With r²SCAN+rVV10, we obtain for the band of the symmetric Si-Cl stretch of Cl bonded to Si (mixed with the torsion of OH bonded to Si; skeletal bend at Si bonded to two Cl and two O; one mode per cell) at the reacting site after the step O-H* + O-SiCl3* → (O)2SiCl2* + HCl (earlier: SiCl4 binds at O-H and loses Cl as HCl) on amorphous SiO₂ with 4.1 OH/nm² (1.5 nm² cell) (remark: one small patch, and a learned potential made the glass; the product may have lower forms) a mean bond length ⟨r⟩ of the stretching bonds of 2.017 Å and an interatomic force constant along the bond axis, from the Cartesian Hessian of 16.5 eV/Å².